Within PBEsol+D3, a sheet of InSbSTe2 (space group R3m) (1 layer) (remark: doubtful) is found to have an ionization potential (IP) of 5.32 eV.

Within LDA, a RhTaO₄(110) slab (space group I4₁md) (4.7 Å thick layer) is found to have an ionization potential (IP) of 7.33 eV.

Within SCAN, a Pb₂SSe(112̄0) slab (space group P3m1) (5.0 Å thick layer) is found to have an ionization potential (IP) of 4.65 eV.

a GaB₂As₃(110) slab (space group Cmc2₁) (5.4 Å thick layer) was studied in GGA-PBEsol, where its ionization potential (IP) equals 5.25 eV.

a GaAlN₂(112̄0) slab (space group R3̄m) (5.9 Å thick layer) was studied in LDA, where its ionization potential (IP) equals 4.89 eV.

The (111) face of diamond (C) (d_slab = 16.5 Å, hydrogen termination) was studied in PBE+D3(BJ), where its ionization potential (IP) equals 3.48 eV.

A (11-20) film of ZnSiAsSb (about 8 Å thick (on the ordered crystal's own axes), with P for the outermost As) was studied in GGA-PBEsol, where its ionization potential (IP) equals 4.97 eV.

Within GGA-PBE, the (010) surface of CaF2 (space group Pmc21) (16.7 Å film) is found to have an ionization potential (IP) of 7.92 eV. Experiment gives CaF2 (Fm-3m) an ionisation energy of 11.96 eV (printed as work function, counted from valence band top).

Within HSE06@PBE, a B₂NP(112̄0) slab (space group P3m1) (5.8 Å thick layer) is found to have an ionization potential (IP) of 5.64 eV.

Within HSE06@PBE, an In₂GaP₃(100) slab (space group I4̄m2) (4.0 Å thick layer) is found to have an ionization potential (IP) of 5.76 eV.

Within GGA-PBE, a CaAl₂PbSi(112̄0) slab (space group P3m1) (4.3 Å thick layer) is found to have an ionization potential (IP) of 4.27 eV.

a Ga₂SiTe(112̄0) slab (space group P3m1) (4.1 Å thick layer) was studied in HSE06+D3(BJ), where its ionization potential (IP) equals 5.57 eV.

Within GGA-PBEsol, a Ga₅PAs₄(112̄0) slab (space group R3m) (7.9 Å thick layer) is found to have an ionization potential (IP) of 5.03 eV.

a ZrTiO₄(010) slab (space group P2₁2₁2) (5.1 Å thick layer) was studied in r²SCAN, where its ionization potential (IP) equals 7.03 eV.

Within GGA-PBEsol, a CuPt-ordered Ga₂PAs(112̄0) slab (5.9 Å thick layer) is found to have an ionization potential (IP) of 5.18 eV.

Within LDA, a two-dimensional crystal of In₂SeS (space group R3m) (thickness of 3 layers) (remark: doubtful) is found to have an ionization potential (IP) of 6.12 eV.